First-principles data

formula  space group  system  functional  remark  result
vacancy-compensated Mg-doped Pca2₁ HfO2, Mg on 6.25% of cation sites and vacancies on 3.12% of O sites  -  (001) film at -2% biaxial strain, one quasi-random Hf30Mg2O62 cell  r2SCAN+rVV10  -  ⟨Z*⟩ of Mg 2.25 e; ⟨Z*⟩ of Hf 5.15 e; ⟨Z*⟩ of O -2.56 e
cadmium selenide (CdSe)  #186  wurtzite structure, in shear on (0001) along [1-100], other stresses relaxed  HSE06 on r2SCAN geometries  on a coarse k-mesh that may miss the band edges  energy gap Eg at the strain of maximum r2SCAN stress 1.08 eV